DFT results

PBEsol predicts that a neutral Pd vacancy (8-fold site) in Ti3Pd4 (R-3) (28-atom cell) has a density of electronic states g(E) within roughly 0.4 eV on either side of the Fermi level of 1.089 states/eV per atom.

WC predicts that silicon substituting for platinum in gamma′-Pt₃Al (16.7% Si) has a density of electronic states g(E) within roughly 0.4 eV on either side of the Fermi level of 0.410 states/eV per atom.

r2SCAN+rVV10 predicts that BaPdZnSb2 (Cmme) has a density of electronic states g(E) within roughly 0.4 eV on either side of the Fermi level of 0.277 states/eV per atom.

r2SCAN+D3(BJ)-ATM gives a neutral titanium antisite on the aluminum site (site 1 of 3) in Ti₂Cu₃Al₃ (Pmmm, #47) (32-atom cell) (remark: doubtful: the average over energy may be far from the value at the Fermi level itself, and can even change the other way) a density of electronic states g(E) within roughly 0.4 eV on either side of the Fermi level of 0.711 states/eV per atom.

HSEsol predicts that a neutral platinum vacancy defect in La₂PtZn₃Ga₄ (P4̄m2, #115) (40-atom cell) has a density of electronic states g(E) within roughly 0.4 eV on either side of the Fermi level of 0.349 states/eV per atom.

PBEsol predicts that BaCuBi (P6̄m2, #187) has a density of electronic states g(E) within roughly 0.4 eV on either side of the Fermi level of 0.356 states/eV per atom.

HSE06 predicts that Sc₃Se (P1, #1) has a density of electronic states g(E) within roughly 0.4 eV on either side of the Fermi level of 0.832 states/eV per atom.

LDA predicts that lutetium substituting for yttrium in YNi₂Zn₃ (P6/mmm, #191) (1 in 6) has a density of electronic states g(E) within roughly 0.4 eV on either side of the Fermi level of 0.595 states/eV per atom.

r2SCAN gives a neutral selenium antisite on the tungsten site (site 2 of 3) in NbW₃SSe₇ (Pm, #6) (24-atom cell) a density of electronic states g(E) within roughly 0.4 eV on either side of the Fermi level of 0.442 states/eV per atom.

TM gives IrCoNi4Al6 (I4mm) a density of electronic states g(E) within roughly 0.4 eV on either side of the Fermi level of 0.492 states/eV per atom.

HSE06 predicts that antimony substituting for silicon (site 4 of 4) in NbW₃Si₈ (P4/mmm, #123) (1 in 32) has a density of electronic states g(E) within roughly 0.4 eV on either side of the Fermi level of 0.150 states/eV per atom.

r2SCAN predicts that germanium substituting for aluminum (5-fold site) in La₂Zn₅Al₃ (C222, #21) (1 in 9) has a density of electronic states g(E) within roughly 0.4 eV on either side of the Fermi level of 0.385 states/eV per atom.

HSE06 predicts that a neutral copper vacancy defect (site 2 of 4) in AuCu₇Sn₈ (P3̄m1, #164) (48-atom cell) has a density of electronic states g(E) within roughly 0.4 eV on either side of the Fermi level of 0.286 states/eV per atom.

optB86b-vdW gives Ru₄Co₇Ni (P3m1, #156) a density of electronic states g(E) within roughly 0.4 eV on either side of the Fermi level of 1.213 states/eV per atom, a spin polarization P close to the Fermi level of -16.88 % and a highest spin moment of any atom of 1.652 μB.

HSE06 predicts that Ge substituting for Sb (next to 1 Al and 3 In) in InAl5P4Sb2 (P3m1) (1 in 6) has a density of electronic states g(E) within roughly 0.4 eV on either side of the Fermi level of 0.049 states/eV per atom.

HSE03 gives germanium substituting for cobalt in fluorite-type cobalt disilicide (Fm3̄m, #225) (1 in 8) a density of electronic states g(E) within roughly 0.4 eV on either side of the Fermi level of 0.171 states/eV per atom.

HSE06 predicts that SrTiIr (P4/nmm, #129) has a density of electronic states g(E) within roughly 0.4 eV on either side of the Fermi level of 0.713 states/eV per atom.

LDA gives CaZrIr₂ (P4/mmm, #123) a density of electronic states g(E) within roughly 0.4 eV on either side of the Fermi level of 0.379 states/eV per atom.

r2SCAN+rVV10+SOC predicts that Mo substituting for Zr (site 1 of 4) in HfZr4TiN6 (P3m1) (1 in 16) has a density of electronic states g(E) within roughly 0.4 eV on either side of the Fermi level of 0.340 states/eV per atom.

LDA predicts that a neutral aluminum vacancy defect (site 3 of 5) in Ti₃CoAl₈ (P2/m, #10) (24-atom cell) has a density of electronic states g(E) within roughly 0.4 eV on either side of the Fermi level of 0.579 states/eV per atom.

r2SCAN+SOC predicts that Sc substituting for Zr in ZrRhGa (P-62m) (16.7% Sc) (remark: doubtful: the cell's symmetry or starting geometry may have kept it from a lower structure) has a density of electronic states g(E) within roughly 0.4 eV on either side of the Fermi level of 0.583 states/eV per atom.

optPBE-vdW predicts that Ti4NbCN4 (R3m) has a density of electronic states g(E) within roughly 0.4 eV on either side of the Fermi level of 0.396 states/eV per atom.

OFR2 gives a neutral tellurium vacancy defect (site 2 of 2) in NbW₂S₄Te₂ (P1, #1) (36-atom cell) a density of electronic states g(E) within roughly 0.4 eV on either side of the Fermi level of 0.391 states/eV per atom.

r2SCAN+SOC predicts that Pt₂B (P6₃/mmc, #194) has a density of electronic states g(E) within roughly 0.4 eV on either side of the Fermi level of 0.476 states/eV per atom.

r2SCAN+SOC predicts that gallium substituting for silicon (site 1 of 2) in LaYRh₄Si₄ (Cmmm, #65) (1 in 12) has a density of electronic states g(E) within roughly 0.4 eV on either side of the Fermi level of 0.448 states/eV per atom.

r2SCAN+rVV10 gives TiRh3In2 (Cmmm) a density of electronic states g(E) within roughly 0.4 eV on either side of the Fermi level of 0.462 states/eV per atom.

r2SCAN+rVV10 gives cubic perovskite strontium nickelate (remark: doubtful) a density of electronic states g(E) within roughly 0.4 eV on either side of the Fermi level of 0.724 states/eV per atom and a highest spin moment of any atom of 0.713 μB.

optB86b-vdW gives a neutral silver vacancy defect in ScPd₉Ag₂ (P4/mmm, #123) (24-atom cell) a density of electronic states g(E) within roughly 0.4 eV on either side of the Fermi level of 0.905 states/eV per atom.

r2SCAN predicts that Zr₂Ag₂InSn₃ (Fmmm, #69) has a density of electronic states g(E) within roughly 0.4 eV on either side of the Fermi level of 0.431 states/eV per atom and an energy relative to the composition-weighted average of ZrAgIn₂ and ZrAgSn₂ in their P4/mmm forms of -7.043 meV/atom.

r2SCAN+D3(BJ)-ATM gives a neutral platinum antisite on the tantalum site in TaRuPtPd (Pmmm, #47) (32-atom cell) a density of electronic states g(E) within roughly 0.4 eV on either side of the Fermi level of 0.773 states/eV per atom.

r2SCAN predicts that antimony substituting for molybdenum in MoAl₅ (P6₃22, #182) (1 in 8) has a density of electronic states g(E) within roughly 0.4 eV on either side of the Fermi level of 0.308 states/eV per atom.

r2SCAN predicts that a neutral Ge vacancy (site 1 of 3) in SnGe3C2 (P3m1) (24-atom cell) has a density of electronic states g(E) within roughly 0.4 eV on either side of the Fermi level of 0.205 states/eV per atom.